Q: What does optB88-vdW give for PtNiNb [Pmmn]?
A: The density of states within about 0.4 eV of the Fermi energy is 0.681 states/eV per atom.

Task: estimate the v2-sregTM result for Li substituting for W (12-fold site) in W [Pm-3n] (1 in 32).
Answer: density of states within about 0.4 eV of the Fermi energy 0.456 states/eV per atom

Q: What does SCAN+rVV10 give for Sn₄Fe₃ [C2/m]?
A: The density of states within about 0.4 eV of the Fermi energy is 0.474 states/eV per atom and the largest single-site spin moment (m_max) is 2.479 Bohr magnetons.

Task: estimate the r²SCAN result for an Al_Ni center (6-fold site) in Ni₅Sc [P6/mmm] (10% Al-doped).
Answer: density of states within about 0.4 eV of the Fermi energy 0.896 states/eV per atom, spin polarization ratio near the Fermi energy -27.76 % and largest single-site spin moment (m_max) 0.341 Bohr magnetons

Q: What does r²SCAN give for UFe2CSi [Cmcm] (remark: doubtful)?
A: The density of states within about 0.4 eV of the Fermi energy is 0.879 states/eV per atom, the spin polarization ratio near the Fermi energy is 36.61 % and the largest single-site spin moment (m_max) is 1.665 Bohr magnetons.

Task: estimate the HISS result for a neutral Ag_Sn center (site 1 of 3) in Sn₄AgIr₃Sr₂ [P4̄m2] (30-atom host supercell).
Answer: density of states within about 0.4 eV of the Fermi energy 0.471 states/eV per atom

Q: What does GGA-PBEsol give for an Ag_Zn center (site 1 of 3) in Zn₄PdCa₂Si₃ [P4̄m2] (substitution level 1/12) (remark: doubtful: it relaxed to a cell whose proportions differ from the given one's by over 8%)?
A: The density of states within about 0.4 eV of the Fermi energy is 0.340 states/eV per atom.

Q: What does r2SCAN+SOC give for a K_Sr center in AuMg₂Sr [Cmcm] (substitution level 1/8)?
A: The density of states within about 0.4 eV of the Fermi energy is 0.505 states/eV per atom.

Task: estimate the GGA-PBEsol result for a S_C center in NbTa₄C₄ [I4/m] (substitution level 1/16).
Answer: density of states within about 0.4 eV of the Fermi energy 0.355 states/eV per atom

Task: estimate the GGA-PBEsol result for a 2D slab of NbGeTe₄.
Answer: density of states within about 0.4 eV of the Fermi energy 0.383 states/eV per atom

Q: What does M11-L give for Ba substituting for Ti in rock-salt TiN [Fm-3m] (1 in 27)?
A: The density of states within about 0.4 eV of the Fermi energy is 0.458 states/eV per atom.

Task: estimate the SOGGA11 result for Y substituting for Sr (next to 6 P and 8 Pd) in Sr2Pd3P3 [Immm] (1 in 8).
Answer: density of states within about 0.4 eV of the Fermi energy 0.373 states/eV per atom

Q: What does r2SCAN+D3(BJ) give for Cl substituting for F in Rb2NaTiF6 [Fm-3m] (1 in 24) (remark: doubtful: the cells may differ in a second way, such as a distortion that only some of them made, so their differences needn't come from the stated change)?
A: The density of states within about 0.4 eV of the Fermi energy is 0.187 states/eV per atom.

Task: estimate the GGA-PBEsol result for a neutral Ga vacancy in Ba3GaO5 [I4/mcm] (36-atom cell).
Answer: density of states within about 0.4 eV of the Fermi energy 0.686 states/eV per atom

Q: What does r²SCAN give for an Ag_Pd center (next to 2 Ge and 9 Pd) in Pd₅Ge [C2/m] (substitution level 1/30)?
A: The density of states within about 0.4 eV of the Fermi energy is 0.601 states/eV per atom.

Q: What does r2SCAN+SOC give for NbIr [Pmma]?
A: The density of states within about 0.4 eV of the Fermi energy is 0.853 states/eV per atom.

Task: estimate the GGA-PBEsol result for ZnRuSr₂O₆ [I4/m].
Answer: density of states within about 0.4 eV of the Fermi energy 0.386 states/eV per atom, spin polarization ratio near the Fermi energy 64.88 % and largest single-site spin moment (m_max) 1.059 Bohr magnetons

Task: estimate the r2SCAN+rVV10 result for an In_Sn center (next to 2 Ge and 2 Sn) in Sn₂Ge₃ [C2] (substitution level 1/12).
Answer: density of states within about 0.4 eV of the Fermi energy 0.159 states/eV per atom

Q: What does EV93 give for a neutral Ta vacancy in TaFeCo4 [F-43m] (24-atom cell)?
A: The density of states within about 0.4 eV of the Fermi energy is 1.120 states/eV per atom, the spin polarization ratio near the Fermi energy is -60.86 %, the total spin magnetic moment of the cell is 31.47 Bohr magnetons and the largest single-site spin moment (m_max) is 2.800 Bohr magnetons.

Q: What does HSE06 give for In₂Pt₂Sr [P2₁/m]?
A: The density of states within about 0.4 eV of the Fermi energy is 0.394 states/eV per atom.

Q: What does r2SCAN+rVV10 give for RhWV₂ [P4/mmm]?
A: The density of states within about 0.4 eV of the Fermi energy is 1.024 states/eV per atom.

Q: What does HSE06 give for a neutral Laᵢ center in Zn₄Sc₃La [P4/mmm] (32-atom host supercell)?
A: The density of states within about 0.4 eV of the Fermi energy is 0.601 states/eV per atom.

Q: What does HSE06 give for Pb substituting for Ga in LaGaAl [P63/mmc] (1 in 8)?
A: The density of states within about 0.4 eV of the Fermi energy is 0.420 states/eV per atom.

Task: estimate the LDA result for Zn₈Mg₃Ca [Cm].
Answer: density of states within about 0.4 eV of the Fermi energy 0.304 states/eV per atom